{"compound": "In₅MgBa₆", "space_group": "Cmmm", "method": "r²SCAN", "B0 [GPa]": 23}
{"compound": "ZnPt₂Ta", "space_group": "P4/mmm", "method": "r²SCAN", "small-sphere absorption in water over the 400–700 nm range [μm²/μm³]": 14, "small-sphere absorption in water over the 700–1350 nm range [μm²/μm³]": 4.5}
{"compound": "CoV₂O₆·4H₂O", "space_group": "C2/c", "method": "r2SCAN+U", "average atomic basin volume of cobalt from Bader analysis [Å3]": 9.1, "average atomic basin volume of vanadium from Bader analysis [Å3]": 7.2, "average atomic basin volume of oxygen from Bader analysis [Å3]": 16.5, "average atomic basin volume of hydrogen from Bader analysis [Å3]": 2.0}
{"compound": "ScCo3", "space_group": "P63/mmc", "method": "r²SCAN", "E_form [eV atom⁻¹]": -0.19}
{"compound": "Ti₃SiCN", "space_group": "P3̄m1", "method": "r²SCAN", "shear modulus G [GPa]": 148, "elastic modulus (E) [GPa]": 358, "Poisson's ratio": 0.21, "volumetric mass density [g/cm^3]": 4.70, "B [GPa]": 205, "universal anisotropy index A^U": 0.07}
{"compound": "Al₂ZnCr", "space_group": "I4̄m2", "method": "r²SCAN", "L* (CIELAB colour)": 77, "CIELAB a*": 1, "b* value": -3, "C*": 3}
{"compound": "HgMg₂Te₃", "space_group": "Cc", "method": "r2SCAN+rVV10", "B0 [GPa]": 40}
{"compound": "Pu₂PbO₆", "space_group": "C2/m", "method": "r²SCAN", "density of states effective mass for electrons [m0]": 20, "conduction-band effective DOS at 300 K [cm^-3]": 2.2e+21, "energy of the next same-spin conduction band above the lowest conduction band [eV]": 0.08, "hole effective mass [m0]": 13, "hole DOS mass mdh [m0]": 8.9, "effective density of states in the valence band at 300 K [cm^-3]": 6.7e+20}